Computed values

monoclinic HfO2, native oxygen interstitial adjacent to a hydrogen interstitial defect (O_i–H_i), charge 0, spin 1/2, about C1 symmetry, nucleus: Hf with 7 O at 2.04 to 2.24 Å, 4.32 Å from the atom with the most spin
functional: HSE06
remark: this charge is never the stable one
site spin magnetisation (Voronoi-cell integration): 0.003 electrons
local p-channel spin population (PAW-sphere projection): 0.001 electrons
d-orbital spin population in the atom's PAW sphere: 0.002 electrons

3C-SiC in F-43m, cubic, carbon vacancy adjacent to the carbon vacancy (V_C–V_C), 3C polytype, charge +1, spin 1/2, about Cs symmetry, nucleus: C with 4 Si at 1.87 to 2.02 Å, 3.43 Å from the atom with the most spin, mean of 2 alike
functional: r²SCAN on HSE06 geometries
site spin magnetisation (Voronoi-cell integration): 0.048 electrons

Si, ruthenium interstitial defect (Ru_i), charge 0, spin 1, about Td symmetry, nucleus: Si with 4 Si at 2.33 to 2.39 Å and 1 Ru at 2.44 Å, 2.44 Å from the atom with the most spin, mean of 4 alike
functional: r²SCAN on HSE06 geometries
site spin magnetisation (Voronoi-cell integration): 0.129 electrons

alpha-quartz SiO2 in P3221, As on Si's site next to interstitial F, charge +1, spin 1/2, about C1 symmetry, nucleus: Si with 4 O at 1.59 to 1.65 Å, 2.88 Å from the atom with the most spin
functional: HSE06
site spin magnetisation (Voronoi-cell integration): 0.001 electrons
net s-electron spin within the atom's projector augmented-wave sphere: -0.001 electrons
local p-channel spin population (PAW-sphere projection): -0.002 electrons
d-orbital spin population in the atom's PAW sphere: 0.002 electrons